{"compound": "amorphous Ga-Zn oxide (Ga:Zn = 1:1)", "system": "O atom (bonded to 1 Ga and 2 Zn; 3.52 Å from the defect) at interstitial H (charge +1; as a hydroxyl; nearest metals Ga at 2.4 Å, Zn at 2.7 Å, Ga at 2.8 Å, Zn at 2.8 Å and Ga at 3.4 Å)", "method": "LAK on r2SCAN geometries", "remark": "such values missed their lab check; a learned potential made the glass; the sign means little, as η is near 1", "quadrupole coupling C_Q of ¹⁷O [MHz]": 3.56}